Simulation summary

In$_{4}$Sb$_{3}$As (space group P-43m); PET-MAD-S 1.6 (machine-learned potential); enthalpy of formation: -0.26 eV per atom